Calculated properties

[SevenNet-0+D3(BJ) (machine-learned potential)] orthorhombic GaAl3P4 (Pmm2), +0.75% biaxial strain in the (100) plane: energy relative to the unstrained cell = 0.902 meV/atom, mean in-plane stress, positive in tension = 0.963 GPa